DFT results

Formula; Space group; Functional; Result
GaHfAs2F; P-6m2; DFT (PBEsol); formation energy -0.87 eV/atom
tetragonal Ag1 Nb1; P4/mmm, No. 123; LAK; "density of states within about 0.2 eV of the Fermi level 0.908 states/eV per atom; mean Fermi velocity 5.497 10⁵ m/s"